First-principles data

With r2SCAN+rVV10, we obtain for the (100) surface of K2Pb2Te3 (space group C2/c) a surface energy of 0.32 J/m2. With r2SCAN, we obtain for the (121) facet of tetragonal PdPt4 (space group I4/m, tetragonal) a surface energy of 1.66 J/m2. Calculations on the (100) facet of antiperovskite Ca3SnO (space group Pm-3m, cubic) with r2SCAN+rVV10 yield a surface energy of 1.23 J/m2. Calculations on the (010) facet of orthorhombic BaLaAlO4 (space group P212121, orthorhombic) with r2SCAN yield a surface energy of 1.10 J/m2. Calculations on the (100) facet of orthorhombic CaY2BeO5 (space group Pna21, orthorhombic) with r2SCAN (remark: may be polar) yield a surface energy of 1.75 J/m2. With r2SCAN, we obtain for the (21-30) facet of hexagonal Mo2Co3Si (space group P63/mmc, hexagonal) a surface energy of 2.80 J/m2. Calculations on the (021) surface of PbCu2CdSe3S (space group Cm) with r2SCAN yield a surface energy of 0.34 J/m2. With r2SCAN, we obtain for the (20-1) surface of BiSc3S6 (space group P21/m) a surface energy of 0.46 J/m2. Calculations on the (011) facet of orthorhombic Sr4GaSb (space group Pnma, orthorhombic) with r2SCAN+rVV10 yield a surface energy of 0.69 J/m2. With r2SCAN+rVV10, we obtain for the (31-1) facet of monoclinic Zr2CuSi2 (space group C2/m, monoclinic) a surface energy of 2.17 J/m2. With r2SCAN+rVV10, we obtain for the (310) facet of monoclinic BaSb2 (space group P21/m, monoclinic) a surface energy of 0.62 J/m2. With r2SCAN, we obtain for the (110) facet of tetragonal Sc2NiIr5B2 (space group P4/mbm, tetragonal) (different cut, spin-unpolarized) a surface energy of 2.46 J/m2. With r2SCAN+U, we obtain for the (11-1) facet of monoclinic Ca3Ni4Mn(SO4)8 (space group C2/m, monoclinic) a surface energy of 0.62 J/m2. With r2SCAN, we obtain for the (101) facet of monoclinic TiNb5C5 (space group C2/m, monoclinic) a surface energy of 1.91 J/m2. Calculations on the (130) facet of orthorhombic CsLaCdTe3 (space group Cmcm, orthorhombic) with r2SCAN+rVV10 yield a surface energy of 0.36 J/m2. Calculations on the (001) facet of monoclinic LaIrO4 (space group P21/c, monoclinic) with r2SCAN yield a surface energy of 1.01 J/m2. Calculations on the (010) surface of Hf4Re3Al (space group Pmmm) with r2SCAN yield a surface energy of 2.48 J/m2. Calculations on the (111) facet of triclinic K2Cd(SeO4)2·2H2O (space group P-1, triclinic) with r2SCAN yield a surface energy of 0.24 J/m2. Calculations on the (10-11) facet of hexagonal Ti2Ni3Ge (space group P63/mmc, hexagonal) with r2SCAN yield a surface energy of 2.12 J/m2. With r2SCAN, we obtain for the (110) facet of orthorhombic ordered Ge0.5Si0.5O2 (space group Cmmm, orthorhombic) a surface energy of 1.29 J/m2. Calculations on the (100) facet of cubic Hf6Fe16Si7 (space group Fm-3m, cubic) with r2SCAN yield a surface energy of 2.18 J/m2. Calculations on the (111) surface of Cu5Sn2Te7 (space group C2) with RPBE yield a surface energy of 0.22 J/m2. Calculations on the (0001) facet of trigonal divanadium carbide (space group P-3m1, trigonal) with PBEsol yield a surface energy of 2.95 J/m2. With r2SCAN+rVV10, we obtain for the (11-22) facet of hexagonal rubidium magnesium chloride (space group P63/mmc, hexagonal) a surface energy of 0.36 J/m2. Calculations on the (10-10) facet of rhombohedral Nb3W5 (space group R-3m, rhombohedral) with r2SCAN yield a surface energy of 3.38 J/m2. Calculations on the (109) facet of tetragonal Ti2Ta3Mo4 (space group I4/mmm, tetragonal) with LDA yield a surface energy of 2.70 J/m2. With r2SCAN, we obtain for the (031) facet of orthorhombic La3Ru (space group Pnma, orthorhombic) (remark: perhaps lowered by a distortion) a surface energy of 0.69 J/m2. Calculations on the (0001) facet of hexagonal Sc4TlAl (space group P-6m2, hexagonal) with r2SCAN yield a surface energy of 1.31 J/m2. Calculations on the (110) surface of Na2HgSiTe4 (space group I-42m) with r2SCAN+rVV10 yield a surface energy of 0.29 J/m2. With r2SCAN, we obtain for the (21-34) surface of Y3MoO6 (space group R-3) a surface energy of 1.38 J/m2. Calculations on the (100) facet of monoclinic strontium dialuminate (space group C2/c, monoclinic) with r2SCAN+rVV10 yield a surface energy of 1.78 J/m2. With r2SCAN, we obtain for the (10-14) facet of O3-NaRhO2 (space group R-3m, rhombohedral) a surface energy of 1.20 J/m2.